Simulation summary

- In5 Sn1 [R32], neutral V_In (next to 9 In and 3 Sn), 24-atom cell, Sn-rich: DFT-HSE06 (remark: doubtful: it includes the strain energy of another functional's geometry) formation energy E_f 0.27 eV
- Hf3 Se6 Te4 Zr2 [P3m1], neutral Se_Te (site 1 of 4), 45-atom cell, from the pure elements: optB88-vdW formation energy E_f -0.88 eV
- Au1 In4 Ir1 Sr2 [Amm2], neutral Au_Ir, 32-atom cell, from the pure elements: r2SCAN+D3(BJ)+SOC (remark: doubtful: it includes the strain energy of another functional's geometry) formation energy E_f -0.60 eV
- LiAlSe2 [I-42d], neutral Se vacancy, 32-atom cell, from the pure elements: PET-OMat-S (machine-learned potential) formation energy E_f 3.20 eV
- Al1 In2 P1 Sb2 [P3m1], neutral V_Sb (site 1 of 4), 48-atom cell, from the pure elements: rev-vdW-DF2 (remark: doubtful: it includes the strain energy of another functional's geometry) formation energy E_f 1.76 eV
- Sn4Si4CGe7 [Pm], neutral Si vacancy (site 3 of 4), 32-atom cell, from the pure elements: PET-OMAD-S (machine-learned potential) formation energy E_f 0.99 eV
- Ca6 In1 O8 [Fm-3m], neutral Kr_i, 30-atom cell, from the pure elements: r2SCAN+SOC (remark: doubtful: it includes the strain energy of another functional's geometry) formation energy E_f 1.79 eV
- Na3MoCl6 [P-31c], neutral Cl vacancy, 40-atom cell, from the pure elements: DFT-r2SCAN formation energy E_f 3.62 eV
- C1 N3 Nb3 Ti1 [Pm-3m], neutral Nb_Ti, 32-atom cell, from the pure elements: SCAN+rVV10 (remark: doubtful: it includes the strain energy of another functional's geometry) formation energy E_f 1.48 eV
- As1 Ga5 In1 Sb5 [P2], neutral As_Sb (site 2 of 3), 24-atom cell, from the pure elements: r2SCAN+D4 formation energy E_f -0.18 eV
- In2 N1 Ti2 [R-3m], neutral In_Ti, 35-atom cell, from the pure elements: r2SCAN+D3(BJ)-ATM (remark: doubtful: it includes the strain energy of another functional's geometry) formation energy E_f 3.29 eV
- Ag15 Pd1 [P-6m2], neutral Pd_i, 32-atom cell, Ag-rich: DFT-r2SCAN (remark: doubtful) formation energy E_f 3.35 eV
- Cd3 Hg4 Mg1 Te8 [Pmm2], neutral Hg_Cd (site 1 of 3), 32-atom cell, from the pure elements: SevenNet-0+D3(BJ) (machine-learned potential) formation energy E_f 0.56 eV
- Cd3 S1 Te3 Zn1 [Amm2], neutral Zn_Cd (next to 1 S and 3 Te), 32-atom cell, from the pure elements: BLYP (remark: doubtful: it includes the strain energy of another functional's geometry) formation energy E_f -0.18 eV
- Mg2 Pd8 Pt3 [P-1], neutral V_Mg, 26-atom cell, from the pure elements: rev-vdW-DF2 (remark: doubtful: it includes the strain energy of another functional's geometry) formation energy E_f 3.20 eV
- RuPdGa2 [Fm-3m], neutral Ga-on-Ru antisite, 32-atom cell, from the pure elements: MS0 (remark: doubtful: it includes the strain energy of another functional's geometry) formation energy E_f 1.42 eV